First-principles data

When FeCoAl in P3m1 is calculated with r²SCAN+DMFT at 600 K with a fixed double counting, the magnetic ions' share of the states at the poorer edge of the gap by DMFT, taken as 0 if there is no gap or a wide band sets it is 0.00 % and the mean lasting moment of the Fe atoms by DMFT is 1.45 μB.
We ran PBEsol+DMFT at 600 K with a fixed double counting on Cu2Mn3TiS8 in R-3m and found that its magnetic ions' share of the states at the poorer edge of the gap by DMFT, taken as 0 if there is no gap or a wide band sets it is 0.00 %.
We ran PBEsol+DMFT at 600 K with a fixed double counting on Nb3Ir in Pm-3n and found that its magnetic ions' share of the states at the poorer edge of the gap by DMFT, taken as 0 if there is no gap or a wide band sets it is 0.00 %.
We ran PBEsol+DMFT at 600 K with a fixed double counting on GaFe3Mn in P21/m and found that its magnetic ions' share of the states at the poorer edge of the gap by DMFT, taken as 0 if there is no gap or a wide band sets it is 0.00 % and its mean lasting moment of the Mn atoms by DMFT is 3.04 μB.